r²SCAN+rVV10 gives BaPb₂SnBr₈ in P2/m an electron effective mass of 0.65 m_e. r²SCAN gives Sc₃FeSi₃ in Pnma a mean Bader charge (Sc) of 1.49 e, a mean Bader charge (Fe) of -0.38 e and a mean Bader charge (Si) of -1.36 e. r²SCAN predicts that HfMnRuAl in F4̄3m has a formation energy of -0.53 eV/atom. In the lab, CaIn2S4 (Fd-3m) shows an optical gap of 2.03 eV (powder, direct, hydrothermal microspheres, UV-Vis DRS Tauc plot). HSE06 predicts that calcium indium sulfide in P4₁22 has a calculated band gap of 1.92 eV. r²SCAN predicts that La₆CoIrIn₂ in I4/mmm has an interband ε2 (3 eV) of 10 and an interband ε2 (5 eV) of 6.9. r²SCAN+U predicts that eldfellite-type NaV(SO₄)₂ has an elastic constant (C11) of 94.4 GPa, an elastic constant (C12) of 37.6 GPa, an elastic constant (C13) of 13.2 GPa, an elastic constant (C22) of 186 GPa, an elastic constant (C23) of 28.5 GPa and an elastic constant (C33) of 46.8 GPa. r²SCAN+rVV10 gives C₂₈H₃₂MnN₁₀O₈ in P1̄ an electron effective mass of 24.00 m_e. r²SCAN+U gives MnGaF₅ in C2/c a distance to the next valence band of its spin of 0.73 eV. r²SCAN predicts that HfCu₉In₂ in R3̄m has a colour CIELAB (L*) of 85, a colour CIELAB (a*) of 0.00, a colour CIELAB (b*) of 6 and a colour CIELAB (C*) of 6. r²SCAN gives Ni3As in I-4 a states at the Fermi level per eV per atom of its element (Ni 3d) of 0.54, a states at the Fermi level per eV per atom of its element (As 4s) of 0.046 and a states at the Fermi level per eV per atom of its element (As 4p) of 0.24. r²SCAN gives Pd₄AuSe₈ in F4̄3m a permittivity at 633 nm (ε1) of 3.8 and a permittivity at 633 nm (ε2) of 21. r²SCAN predicts that Zr₃Ru₅B₂ in P4/mbm has a mean Bader charge (Zr) of 1.62 e, a mean Bader charge (Ru) of -0.84 e and a mean Bader charge (B) of -0.33 e. r²SCAN gives Ti₄CN₃ in R3̄m a mean Bader basin volume (Ti) of 7.7 Å³, a mean Bader basin volume (C) of 12.1 Å³ and a mean Bader basin volume (N) of 11.4 Å³. r²SCAN predicts that Y₁₀Mg₃Ru in P6₃/mmc has a mean Bader basin volume (Y) of 26.4 Å³, a mean Bader basin volume (Mg) of 31.1 Å³ and a mean Bader basin volume (Ru) of 40.5 Å³. r²SCAN gives NaScMo2O8 in P-3m1 a distance to the next valence band of 0.02 eV. r²SCAN+rVV10 gives RbLiPm2Se4 in Cmcm (remark: 4f levels left out) a calculated band gap of 1.74 eV.